When RuCo (Cmmm) is calculated with DFT-LDA (remark: doubtful), the formation energy is 0.45 eV/atom.
We ran DFT (PBEsol) on MoNi (P-6m2) and found that its density of states within about 0.2 eV of the Fermi level is 0.966 states/eV per atom, its mean Fermi velocity is 4.429 10⁵ m/s, its Drude plasma energy (mean over directions) is 6.952 eV, its Drude plasma energy (in the basal plane) is 7.334 eV, its Drude plasma energy (along c) is 6.115 eV and its resistivity times mean free path, ρλ (mean over directions) is 5.594 10⁻¹⁶ Ω m².
When NiAs-type chromium antimonide (spins ferromagnetic) is calculated with DFT (PBEsol), the density of states within about 0.4 eV of the Fermi level is 0.588 states/eV per atom, the spin polarisation near the Fermi level is 32.70 % and the largest spin moment on one atom is 2.799 μB. As measured, CrSb (hexagonal, P63/mmc) has an ordered moment of 2.7 μB (for Cr, neutron diffraction).
When Pt3PdGeSi3 (Pm) (+1% uniaxial strain along [010]) is calculated with DFT (PBE), the density of states within about 0.2 eV of the Fermi level is 0.248 states/eV per atom.